DFT results

AgEuP (space group P6$_3$/mmc, hexagonal), neutral vacant europium site, 24-atom cell, from the pure elements / PBEsol / defect formation energy 2.90 eV
Zn$_8$RhMg$_3$ (space group Cm, monoclinic), neutral vacant zinc site (site 1 of 4), 36-atom cell, from the pure elements / PET-MAD-S 1.6 (machine-learned potential) / defect formation energy 0.48 eV
Sn4PtS10 (space group P-3m1), neutral S vacancy (site 4 of 5), 45-atom cell, from the pure elements / HSE06+D3(BJ) (remark: doubtful: it includes the strain energy of another functional's geometry) / defect formation energy 2.13 eV
CuAg$_6$ (space group R-3m, rhombohedral), neutral copper self-interstitial, 28-atom cell, Ag-rich / SOGGA (remark: doubtful: it includes the strain energy of another functional's geometry) / defect formation energy 1.21 eV
Rh$_2$MoZr$_3$ (space group P4/mmm, tetragonal), neutral vacant rhodium site, 24-atom cell, from the pure elements / PET-OMat-S (machine-learned potential) / defect formation energy 2.41 eV
NbTiHfSi$_6$ (space group Cm, monoclinic), neutral vacant silicon site (next to 4 Hf, 1 Nb and 4 Si), 36-atom cell, from the pure elements / HSE06 (remark: doubtful: it includes the strain energy of another functional's geometry) / defect formation energy 2.34 eV
SrAg5 (space group F-43m), neutral O interstitial, 24-atom cell, Ag-rich / MACE-MPA-0 (machine-learned potential) / defect formation energy -1.62 eV
NbScSi (space group I4/mmm, tetragonal), neutral scandium antisite on the niobium site, 30-atom cell, from the pure elements / PET-OMAD-S (machine-learned potential) / defect formation energy 0.22 eV
Mg$_3$Ca$_4$H$_{14}$ (space group P31m, trigonal), neutral vacant magnesium site, 63-atom cell, from the pure elements / HSE06 (remark: doubtful: it includes the strain energy of another functional's geometry) / defect formation energy 2.73 eV
ReMo$_2$NbS$_8$ (space group Imm2, orthorhombic), neutral vacant sulfur site (site 4 of 4), 24-atom cell, from the pure elements / SevenNet-l3i5+D3(BJ) (machine-learned potential) / defect formation energy 1.88 eV
Mg2Ni3B (space group R-3m), neutral Mg vacancy, 24-atom cell, from the pure elements / LDA (remark: doubtful: it includes the strain energy of another functional's geometry) / defect formation energy 1.77 eV
Pb$_3$Zr$_5$Te (space group P6$_3$/mcm, hexagonal), neutral vacant lead site, 36-atom cell, from the pure elements / PBEsol / defect formation energy 3.50 eV